DFT (LDA) run on wurtzite ZnO with Na on 8.33% of the cation sites and Ga on 8.33% of the cation sites, stress-free, one quasi-random Zn40Na4Ga4O48 cell (remark: the same calculation in r2SCAN+rVV10 missed its lab check) finished: high-frequency relative permittivity ε∞ perpendicular to c = 4.92, out-of-plane optical dielectric constant (parallel to c) = 4.92
DFT (LDA) run on wz-GaN:Ca,Zr with 8.33% Ca and 8.33% Zr as percentages of all cation sites, (0001) film, biaxial strain ε = -2%, one quasi-random cation arrangement in a Ga40Ca4Zr4N48 cell (remark: the same calculation in r2SCAN+rVV10 missed its lab check) finished: high-frequency relative permittivity ε∞ perpendicular to c = 6.01, out-of-plane optical dielectric constant (parallel to c) = 6.31
DFT (r2SCAN) run on wz-AlN:Li,Ti with 8.33% Li and 16.7% Ti as percentages of all cation sites, zero external stress, random alloy modelled by one Al36Ti8Li4N48 SQS (remark: the same calculation in r2SCAN+rVV10 missed its lab check) finished: high-frequency relative permittivity ε∞ perpendicular to c = 4.94, out-of-plane optical dielectric constant (parallel to c) = 5.22
DFT-PBEsol run on wurtzite Zn0.67Mg0.33O with Li on 4.17% of the cation sites and compensating vacancies on 2.08% of the O sites, stress-free, one quasi-random Zn30Mg16Li2O47 cell (remark: the same calculation in r2SCAN+rVV10 missed its lab check) finished: high-frequency relative permittivity ε∞ perpendicular to c = 4.00, out-of-plane optical dielectric constant (parallel to c) = 4.09
hybrid DFT (HSE06) run on wz-AlN:Mg,V with 33.3% Mg and 16.7% V as percentages of all cation sites, zero external stress, random alloy modelled by one Al24Mg16V8N48 SQS (remark: the same calculation in r2SCAN+rVV10 missed its lab check) finished: high-frequency relative permittivity ε∞ perpendicular to c = 5.17, out-of-plane optical dielectric constant (parallel to c) = 5.45
r²SCAN+rVV10 run on wurtzite Al0.67Sc0.33N with 8.33% Mg on the cation sublattice and 8.33% O on the anion sublattice, zero external stress, random alloy modelled by one Al28Sc16Mg4N44O4 SQS (remark: this method missed its lab check) finished: high-frequency relative permittivity ε∞ perpendicular to c = 4.86, out-of-plane optical dielectric constant (parallel to c) = 5.07
hybrid DFT (HSE06) run on wz-GaN:Mg,Sn with 8.33% Mg and 8.33% Sn as percentages of all cation sites, zero external stress, random alloy modelled by one Ga40Mg4Sn4N48 SQS (remark: the same calculation in r2SCAN+rVV10 missed its lab check) finished: high-frequency relative permittivity ε∞ perpendicular to c = 5.18, out-of-plane optical dielectric constant (parallel to c) = 5.34
DFT (r2SCAN) run on magnesium-doped wurtzite ZnO (33.3% of cation sites), (0001) film, biaxial strain ε = -3%, one quasi-random cation arrangement in a Zn32Mg16O48 cell (remark: the same calculation in r2SCAN+rVV10 missed its lab check) finished: high-frequency relative permittivity ε∞ perpendicular to c = 3.60, out-of-plane optical dielectric constant (parallel to c) = 3.75
r²SCAN+rVV10 run on wurtzite AlN with Ca on 25% of the cation sites and Ge on 25% of the cation sites, stress-free, one quasi-random Al24Ca12Ge12N48 cell (remark: this method missed its lab check) finished: high-frequency relative permittivity ε∞ perpendicular to c = 4.94, out-of-plane optical dielectric constant (parallel to c) = 5.03
r²SCAN+rVV10 run on wz-AlN:Ga,La with 8.33% Ga and 8.33% La as percentages of all cation sites, zero external stress, random alloy modelled by one Al40Ga4La4N48 SQS (remark: this method missed its lab check) finished: high-frequency relative permittivity ε∞ perpendicular to c = 4.82, out-of-plane optical dielectric constant (parallel to c) = 4.92
hybrid DFT (HSE06) run on wurtzite AlN with Zn on 6.25% of the cation sites and compensating vacancies on 2.08% of the N sites, zero external stress, random alloy modelled by one Al45Zn3N47 SQS (remark: the same calculation in r2SCAN+rVV10 missed its lab check) finished: high-frequency relative permittivity ε∞ perpendicular to c = 4.21, out-of-plane optical dielectric constant (parallel to c) = 4.42
r²SCAN+rVV10 run on wurtzite AlN with Sc on 33.3% of the cation sites, (0001) film at -2% biaxial strain, one quasi-random Al32Sc16N48 cell (remark: this method missed its lab check) finished: high-frequency relative permittivity ε∞ perpendicular to c = 4.95, out-of-plane optical dielectric constant (parallel to c) = 5.16
DFT (LDA) run on wurtzite ZnO with 4.17% uncompensated vacancies on the oxygen sublattice, relaxed lattice, Zn48O46 simulation cell (remark: the same calculation in r2SCAN+rVV10 missed its lab check) finished: high-frequency relative permittivity ε∞ perpendicular to c = 4.94, out-of-plane optical dielectric constant (parallel to c) = 5.04
DFT-PBEsol run on wurtzite AlN with La on 33.3% of the cation sites, (0001) film at -3% biaxial strain, one quasi-random Al32La16N48 cell (remark: the same calculation in r2SCAN+rVV10 missed its lab check) finished: high-frequency relative permittivity ε∞ perpendicular to c = 6.76, out-of-plane optical dielectric constant (parallel to c) = 6.82
DFT (LDA) run on calcium-doped wurtzite ZnO (8.33% of cation sites), (0001) film, biaxial strain ε = -1%, one quasi-random cation arrangement in a Zn44Ca4O48 cell (remark: the same calculation in r2SCAN+rVV10 missed its lab check) finished: high-frequency relative permittivity ε∞ perpendicular to c = 4.71, out-of-plane optical dielectric constant (parallel to c) = 4.82
r²SCAN+rVV10 run on indium-doped wurtzite GaN (16.7% of cation sites), (0001) film, biaxial strain ε = -1%, one quasi-random cation arrangement in a Ga40In8N48 cell (remark: this method missed its lab check) finished: high-frequency relative permittivity ε∞ perpendicular to c = 5.64, out-of-plane optical dielectric constant (parallel to c) = 5.90